Calculated properties

ScTiGa2 (P4/mmm) / r2SCAN meta-GGA / formation energy from the elements: -0.56 eV per atom
monoclinic Cs6H5I (C2/m) / r²SCAN+rVV10 / effective hole mass mh parallel to [101]: 1.6 m0 / effective hole mass mh parallel to [10−1]: 3.0 m0 / hole eff. mass (b direction): 4.0 m0
Sr2Ag4SbAs3 (P-4m2) / r2SCAN meta-GGA / occupation n_4d per Ag atom: 9.8 / occupied Ag 4d band center relative to the Fermi level: -4.95 eV / occupation n_5s per Sb atom: 1.8 / occupied Sb 5s band center relative to the Fermi level: -9.33 eV / occupation n_5p per Sb atom: 3.6 / occupied Sb 5p band center relative to the Fermi level: -3.28 eV
ZrGe (Cmcm) / r2SCAN meta-GGA / interband part of Im ε(ω) at a photon energy of 3 eV: 13 / interband part of Im ε(ω) at a photon energy of 5 eV: 12
cubic TaNb6Ga (Pm-3) / r2SCAN meta-GGA / bulk modulus B0: 177 GPa
Pt3CuAs8 (R-3) / r2SCAN meta-GGA / mean imaginary dielectric constant ε₂ due to interband transitions at wavelengths of 800 to 2500 nm: 17
SrCdPF (P4/nmm) / r2SCAN meta-GGA / Sr–F nearest-neighbor distance: 2.50 angstrom / Cd–P nearest-neighbor distance: 2.69 angstrom
La2Pt2Cu (Immm) / r2SCAN meta-GGA / Fermi-level DOS projected onto La 5d orbitals (per eV per La atom): 1.02 / Fermi-level DOS projected onto La 4f orbitals (per eV per La atom): 0.095 / Fermi-level DOS projected onto Pt 5d orbitals (per eV per Pt atom): 0.19 / Fermi-level DOS projected onto Cu 3d orbitals (per eV per Cu atom): 0.13
Ca3Pd4In2 (C2/m) / r2SCAN meta-GGA / formation energy from the elements: -0.72 eV per atom
orthorhombic Sr3Sn2Ge2 (Immm) / r2SCAN meta-GGA / interband part of Im ε(ω) at a photon energy of 0.5 eV: 23 / interband part of Im ε(ω) at a photon energy of 0.75 eV: 26 / interband part of Im ε(ω) at a photon energy of 1 eV: 17 / interband part of Im ε(ω) at a photon energy of 1.25 eV: 8.9 / interband part of Im ε(ω) at a photon energy of 1.5 eV: 8.0 / interband part of Im ε(ω) at a photon energy of 2 eV: 8.2
D023-ZrGa3 (I4/mmm) / r2SCAN meta-GGA / stiffness coefficient c11: 208 GPa / stiffness coefficient c12: 69.1 GPa / stiffness coefficient c13: 51.4 GPa / stiffness coefficient c33: 208 GPa / stiffness coefficient c44: 71.1 GPa / stiffness coefficient c66: 90.7 GPa
LiCr2O4 (Fd-3m) / r²SCAN+U / site-projected magnetic moment of Cr: 2.18 μB / site-projected magnetic moment of O: -0.06 μB